At the r²SCAN+rVV10 level, a neutral Sn atom on In's site in clean InN(0001) surface with indium adatoms in a (2×2) arrangement (1.30 nm² cell) (remark: the polar slab has an unscreened field) shows a mean length of the Sn atom's bonds to the host (in an adatom's place) of 2.82 Å, a mean length of the Sn atom's bonds to the host (in the top atomic layer (a site that bears an adatom)) of 2.35 Å, a ⟨d(Sn–host)⟩ for Sn in atomic layer 3 of 2.08 Å and a mean Sn-host bond length, fifth atomic layer of 2.08 Å.
According to r²SCAN+rVV10, a neutral Sn atom on Ga's site in GaAs(001)-β2(2×4), clean (2.55 nm² cell) (remark: the reference has a trapped carrier, so it depends on that one's depth) has a mean length of the Sn atom's bonds to the host (in the second atomic layer (a fourfold site)) of 2.65 Å, a mean length of the Sn atom's bonds to the host (in the second atomic layer (a threefold site)) of 2.66 Å, a mean length of the Sn atom's bonds to the host in the fourth atomic layer of 2.73 Å and a mean Sn-host bond distance (Sn in the 6th atomic layer) of 2.61 Å.